DFT results

Formula, Space group, Case, Functional, Remark, Result
PuFeSi₂, Cmcm, -, r2SCAN meta-GGA, -, maximum magnetic moment on an individual atom 4.83 Bohr magnetons; net magnetization 0.00 T; magnitude of the spin polarisation of the Fermi-level density of states 0.00 %; energy of the lowest non-ferromagnetic order relative to the ferromagnetic state -41.9 meV per magnetic atom
potassium diuranate, P2₁/c, -, HSE06 hybrid DFT, -, calculated smallest direct gap 3.69 eV; ρ 5.99 g/cm³; decomposition energy (negative if stable) -76 meV atom⁻¹
Ba₃Ga₂N₄, Pnna, -, HSE06 hybrid DFT, -, calculated VBM–CBM gap 2.65 eV
zirconium titanate, P2₁2₁2, interstitial Li, "the study of a defect (r²SCAN, against HSE06's band edges, with one trapped carrier's self-interaction removed)", -, E_f(defect) at EF = (EV + EC)/2 for the most favorable chemical potentials -1.21 eV; energy to form the interstitial from its elemental reservoir at a mid-gap Fermi level -2.97 eV
ThNbGe(001) surface, I4/mmm, -, r2SCAN meta-GGA, -, surface energy σ 0.94 J/m^2
Ni₃Pt₂Sn₄, P3m1, -, "r²SCAN, with faces that a learned potential relaxed and DFT didn't", -, "nanoparticle formation energy ΔEf at a size of 5 nm, using slab models relaxed only with a machine-learned interatomic potential -0.142 eV/atom"
Nb₂MoO₆, P3̄1m, -, r²SCAN+rVV10, -, magnetization M 0.00 μ_B/atom
Ca₃Mg₉Al₈Si₁₂O₄₈(100) surface, C2, -, r2SCAN meta-GGA, may be polar, surface energy σ 1.84 J/m^2